Calculated properties

- Ni4Cu3 (I4/mmm): r2SCAN log moment slope with log volume 1.15, hydrostatic bulk modulus 191 GPa
- GaAg$_2$GeS$_4$ (I-4): r2SCAN log moment slope with log volume 0.55, hydrostatic bulk modulus 61.2 GPa
- Hf$_2$Ti$_3$In$_3$ intermetallic (Immm): r2SCAN log moment slope with log volume 1.63, hydrostatic bulk modulus 102 GPa
- Fe$_3$Rh$_2$Ir$_4$ intermetallic (C2/m): r2SCAN log moment slope with log volume 0.76, hydrostatic bulk modulus 263 GPa
- iron aluminum silicide (Fe$_{14}$AlSi) (P4/mmm): r2SCAN log moment slope with log volume 0.70, hydrostatic bulk modulus 168 GPa
- hafnium niobium cobalt silicide (HfNbCoSi$_2$) (C2/m): r2SCAN log moment slope with log volume 3.51, hydrostatic bulk modulus 188 GPa
- europium copper zinc phosphide (Eu$_3$Cu$_2$Zn$_2$P$_4$) (P-3m1): r2SCAN log moment slope with log volume 0.02, hydrostatic bulk modulus 75.3 GPa
- PdPt$_4$Au intermetallic (P4/mmm): r2SCAN log moment slope with log volume 10.2, hydrostatic bulk modulus 227 GPa
- cobalt manganese sulfide (Co$_8$MnS$_8$) (Fm-3m): r2SCAN log moment slope with log volume 3.77, hydrostatic bulk modulus 57.0 GPa
- calcium manganese carbide (CaMn$_2$C$_2$) (Fddd): r2SCAN log moment slope with log volume 2.02, hydrostatic bulk modulus 123 GPa
- Ti$_2$Ni$_9$Al intermetallic (P4/mmm): r2SCAN log moment slope with log volume 2.02, hydrostatic bulk modulus 210 GPa
- tin iridium oxide (SnIrO$_4$) (Cmmm): r2SCAN log moment slope with log volume 0.44, hydrostatic bulk modulus 230 GPa
- Ba$_8$Mg$_2$Ag intermetallic (C2/m): r2SCAN log moment slope with log volume 0.71, hydrostatic bulk modulus 11.8 GPa
- chromium manganese tin nitride (CrMn$_2$SnN) (P4/mmm): r2SCAN log moment slope with log volume 0.81, hydrostatic bulk modulus 98.8 GPa
- Ti$_4$ZnSn intermetallic (C2/m): r2SCAN log moment slope with log volume 10.5, hydrostatic bulk modulus 113 GPa
- Li2Eu5O8 (C2/m): r2SCAN log moment slope with log volume 0.07, hydrostatic bulk modulus 124 GPa